Computed values

r2SCAN gives Cd4Zn2SSe5 (P3m1) a mean electron effective mass of 0.11 m_e.
PET-MAD-S 1.6 (machine-learned potential) predicts that Na2AgBi3S6 (C2/m) (ε_biax = -0.5% in the (001) plane) has a volume of 23.3 Å³/atom.
HSE06@PBE predicts that Mg2AsI (R3m) (ε_biax = +1.5% in the (0001) plane) has a calculated smallest direct gap of 1.476 eV.
r2SCAN predicts that AuMnSi (F-43m) has a lowest optical phonon at the zone centre (negative if imaginary) of 197.9 cm⁻¹.
LDA gives a two-dimensional (2D) nanosheet of Zr2S3Se (remark: doubtful: it includes the strain energy of another functional's geometry) a formation energy of -1.55 eV/atom.
r2SCAN gives Zn2SSe (P3m1) a volume of 21.1 Å³/atom.
PBEsol predicts that In4PSb3 (Pmm2) has a formation energy of -0.08 eV/atom.
PBE predicts that TiVCo2 (Pmm2) (biaxially strained by +2.4% in the (001) plane, cell otherwise fixed) (remark: doubtful) has an energy relative to the unstrained cell of 18.53 meV/atom.